Simulation summary

Formula; Space group; System; Theory; Remark; ΔE_sub [eV]
Fe3Ge; Pm-3m; Bi substituting for Ge, 1 in 8; PBEsol; -; 2.80
Ge5Si; P31m; Ga substituting for Si, 1 in 6; OFR2; doubtful: it includes the strain energy of another functional's geometry; -0.08
SrPdF4; No. 140; lead incorporated on the strontium sublattice (Pb_{Sr}), 1 in every 4 substituted; WC; doubtful: it includes the strain energy of another functional's geometry; 4.89
TaSnPtS6; No. 1; niobium incorporated on the tantalum sublattice (Nb_{Ta}), 1 in every 4 substituted; SevenNet-0 (machine-learned potential); doubtful: it includes the strain energy of another functional's geometry; 0.38
VZn3Ga3; No. 166; aluminum incorporated on the zinc sublattice (Al_{Zn}), 1 in every 12 substituted; HSE06; -; 0.11
Ti10Ga6C; P-31m; Zn substituting for Ga, 1 in 18; PBEsol; -; 1.04
chalcopyrite CuGaTe2; No. 122; germanium incorporated on the gallium sublattice (Ge_{Ga}), 1 in every 8 substituted; PET-MAD-S 1.6+D3(BJ) (machine-learned potential); -; 1.33
ordered Ga0.625Al0.375Sb; No. 8; tin incorporated on the antimony sublattice (Sn_{Sb}) (site 2 of 8), 1 in every 24 substituted; HSE06; doubtful: it includes the strain energy of another functional's geometry; 1.05